Calculated properties

PBEsol+D3(BJ) predicts that ordered Na2Se0.25S0.75 (Pm-3m) (remark: doubtful: it includes the strain energy of another functional's geometry) has an E_mix (ref. Na2S and Na2Se, both Fm-3m) of 3.134 meV atom⁻¹. LDA gives ordered Na2Se0.5S0.5 (P4/mmm) an E_mix (ref. Na2S and Na2Se, both Fm-3m) of 4.028 meV atom⁻¹.